Simulation summary

We ran r2SCAN meta-GGA on Y$_2$AlSn (space group P2$_1$/m) and found that its Y 4d partial density of states at the Fermi level per eV per Y atom is 0.99, its Al 3p partial density of states at the Fermi level per eV per Al atom is 0.29, its Sn 5s partial density of states at the Fermi level per eV per Sn atom is 0.008 and its Sn 5p partial density of states at the Fermi level per eV per Sn atom is 0.19.